## K$_2$LiInMo$_3$O$_{12}$ [P2$_1$, #4]
r²SCAN results
computed minimum direct energy gap: 4.30 eV

## CrCl3·6H2O [C2/c]
r2SCAN+U+rVV10 results
computed minimum direct energy gap: 3.32 eV

## Li$_2$ScPuTe$_4$ [P2/m, #10]
HSE06 results
computed minimum direct energy gap: 1.31 eV

## potassium terephthalate (C$_8$H$_4$K$_2$O$_4$) [P2$_1$/c, #14]
HSE06 results
computed minimum direct energy gap: 4.53 eV
computed fundamental gap including spin–orbit effects: 4.53 eV